PET-OMAD-S+D3(BJ) (machine-learned potential) predicts that LiNaKCsTe$_{2}$ (space group Pmm2) has a volume of 32.2 Å³ per atom. MACE-MPA-0 (machine-learned potential) predicts that Ga$_{7}$PBi$_{6}$ (space group I$\bar{4}$m2) has a volume of 30.7 Å³ per atom.